DFT results

We ran r²SCAN on TiZrW2N4 [Amm2] (remark: doubtful) and found that its e-ph coupling constant is 0.107 and its mean free path of electrons at 300 K is 16.83 nm.

When NbWTiC₃ [No. 8] is calculated with r²SCAN (remark: doubtful), the e-ph coupling constant is 2.293 and the mean free path of electrons at 300 K is 0.812 nm.

When PdPtGeSi [No. 26] is calculated with r²SCAN, the e-ph coupling constant is 0.372 and the mean free path of electrons at 300 K is 8.898 nm.

We ran r²SCAN on Nb3Mo3CuAl [Pmm2] (remark: doubtful) and found that its e-ph coupling constant is 1.498 and its mean free path of electrons at 300 K is 1.032 nm.

When YZrLi₂ [No. 225] is calculated with GGA-PBEsol (remark: doubtful: two programs disagree under PBEsol), the e-ph coupling constant is 0.490.

When TiMoN₂ [No. 38] (in the WMoN₂ lattice) is calculated with GGA-PBEsol (remark: doubtful), the e-ph coupling constant is 0.115 and the mean free path of electrons at 300 K is 13.59 nm.

When NbWIr₂ [No. 47] is calculated with r²SCAN, the e-ph coupling constant is 0.565 and the mean free path of electrons at 300 K is 7.826 nm.

When Cu3Al5 [P2/m] is calculated with r²SCAN, the e-ph coupling constant is 0.331 and the mean free path of electrons at 300 K is 15.48 nm.

When W₃Ti [No. 25] is calculated with r²SCAN, the e-ph coupling constant is 0.591 and the mean free path of electrons at 300 K is 2.686 nm.

We ran r²SCAN on Sr₂CdAu [No. 38] (in the Sr₂MgAu lattice) and found that its e-ph coupling constant is 0.480 and its mean free path of electrons at 300 K is 7.159 nm.

When La3ScS4 [Cmmm] (on the lattice of La3YS4) is calculated with r²SCAN, the e-ph coupling constant is 0.667 and the mean free path of electrons at 300 K is 3.679 nm.

We ran GGA-PBEsol on Ti2AlN [P63/mmc] (+1.12% shear strain between [0001] and [11-20]) and found that its e-ph coupling constant is 0.267 and its mean free path of electrons at 300 K is 8.551 nm.